Simulation summary

| formula | symmetry | system | method | remark | result |
|---|---|---|---|---|---|
| ordered In0.8Ga0.2As | #160 | - | PET-OMAD-S (machine-learned potential) | - | Voigt–Reuss–Hill shear modulus 25.82 GPa; Young's modulus (Voigt–Reuss–Hill average) 66.73 GPa; C11 92.70 GPa; C12 34.99 GPa; C13 30.96 GPa; C33 102.3 GPa |
| IrB3 | #194 | - | LDA | - | D(E) averaged from about 0.2 eV below to about 0.2 eV above EF 0.416 states/eV per atom |
| LiTl2TiCl6(10-10) surface | #164 | thickness t = 11.9 Å | PBEsol | - | net spin moment 0.10 μ_B/atom |
| ordered CdGeP1.5As0.5 | #5 | - | PBEsol | - | bulk modulus B0 70 GPa |
| Sr2MgAu | P4/mmm | (110) surface, 13.4 Å film | r²SCAN | - | E_surf 0.53 J/m^2 |
| In2BiSbO8 | #71 | - | SCAN0 | doubtful: it includes the strain energy of another functional's geometry | mixing energy relative to InBiO4 and InSbO4 in the Cmmm structure 1.9 meV atom⁻¹ |
| NbRuCo4 | #216 | Ir_Co center, substituted fraction x = 1/16 | N12 | - | D(E) averaged from about 0.4 eV below to about 0.4 eV above EF 1.482 states/eV per atom; spin polarization around the Fermi energy -39.05 %; total magnetization of the cell 21.58 μ_B; maximum local spin moment 1.353 μ_B |
| SnSSe | C2/m | sheet, 1 layer | SevenNet-l3i5+D3(BJ) (machine-learned potential) | - | cleavage energy Ecl 0.34 J/m^2 |
| CdF2 (cadmium fluoride) | #136 | Zn_Cd center, substituted fraction x = 1/8 | MACE-MPA-0+D3(BJ) (machine-learned potential) | - | substitution energy -0.22 eV |
| SrAgTeF(100) surface | #129 | thickness t = 10.7 Å | HSE06 | - | IP 3.71 eV |
| Hf2Rh | Fd-3m | Ti substituting for Hf (6-fold site), 1 in 16 | r2SCAN+SOC | doubtful: it includes the strain energy of another functional's geometry | substitution energy 0.05 eV |
| HfNiSi(10-11) surface | #166 | thickness t = 3.5 Å | MACE-MPA-0 (machine-learned potential) | - | E_surf 1.63 J/m^2 |
| ordered In0.75Ga0.25As0.875Sb0.125 | #8 | Sb_In[0] center (site 3 of 6), 48-site supercell | LDA | doubtful | total magnetization of the cell 0.268 μ_B; maximum local spin moment 0.041 μ_B |
| TiNb5(100) surface | #65 | thickness t = 9.2 Å | SG4 | - | D(E) averaged from about 0.2 eV below to about 0.2 eV above EF 1.494 states/eV per atom |
| ThIr2Ge2 | #67 | As_Ge center (5-fold site), substituted fraction x = 1/12 | PBEsol | - | D(E) averaged from about 0.4 eV below to about 0.4 eV above EF 0.497 states/eV per atom |
| ZrTi4Ir | C2/m | (100) surface, 16.1 Å film | rev-vdW-DF2 | doubtful: it includes the strain energy of another functional's geometry | E_surf 2.50 J/m^2 |
| SrHOBr | #186 | Cl_O center, substituted fraction x = 1/8 | r2SCAN+D3(BJ) | - | total magnetization of the cell 1 μ_B |
| La3Rh9B2Ge | #164 | V_La[0] center (site 2 of 2), 30-atom host supercell, chemical potentials taken from the elemental phases | PBEsol | - | formation energy 6.86 eV |
| TiSn2PtSe8 | #1 | Se_i[0] center, 24-site supercell | HSEsol | - | D(E) averaged from about 0.4 eV below to about 0.4 eV above EF 0.151 states/eV per atom |
| PbCd5S3Se3 | #8 | V_Se[0] center (site 3 of 3), 36-atom host supercell, chemical potentials taken from the elemental phases | PBEsol | - | formation energy 2.27 eV |
| CuMnGaSe3 | P1 | - | N12 | - | D(E) averaged from about 0.4 eV below to about 0.4 eV above EF 0.263 states/eV per atom; spin polarization around the Fermi energy -60.81 %; maximum local spin moment 4.095 μ_B |
| ThAsS(100) surface | #129 | thickness t = 4.0 Å | PBEsol | - | work function Φ 4.52 eV |
| SnGe11 | #6 | V_Ge[0] center (site 2 of 11), Sn-rich case, periodic cell with 24 atoms | HSE06 | doubtful: it includes the strain energy of another functional's geometry | formation energy 1.99 eV |
| Sc2GeS | #166 | Cl_S center, substituted fraction x = 1/7 | LDA | - | D(E) averaged from about 0.4 eV below to about 0.4 eV above EF 0.297 states/eV per atom |